crystal & symmetry & theory & modulus of rigidity [GPa] & E-modulus [GPa] & Poisson's ratio & ρ [g/cm³] & inverse volume compressibility [GPa] & universal elastic anisotropy index \\
\hline
orthorhombic Ag2 Ba6 In1 & Immm, no. 71 & r2SCAN & 9.3 & 23.2 & 0.25 & 4.79 & 15.3 & 0.09 \\